Relaxed structures from a DFT study of the gas-phase ligand exchange Ni(CH2CHCH2)Cp + BCl3 → NiCpCl + BCl2CH2CHCH2

They can include metastable forms and fragments. Learned potentials proposed many of the starting structures.

An intermediate (1 B, 8 C, 3 Cl, 10 H and 1 Ni atoms, singlet), relaxed in ωB97X-D3(BJ):
23
pbc="F F F"
Ni 0.545 0.001 0.164
C -2.27 -0.961 0.589
H -2.368 -1.482 1.553
H -3.281 -0.699 0.241
C -1.466 0.295 0.776
H -1.743 1.16 0.163
C -0.573 0.483 1.814
H -0.431 -0.306 2.558
H -0.229 1.483 2.091
C 2.271 1.275 0.33
H 2.713 1.585 1.276
C 2.591 0.143 -0.417
H 3.342 -0.609 -0.172
C 1.722 0.107 -1.593
H 1.71 -0.687 -2.339
C 0.895 1.233 -1.576
H 0.113 1.473 -2.294
C 1.133 1.888 -0.321
H 0.612 2.778 0.034
Cl -2.364 -3.658 -0.413
B -1.641 -1.994 -0.468
Cl 0.255 -2.183 0.18
Cl -1.536 -1.324 -2.176
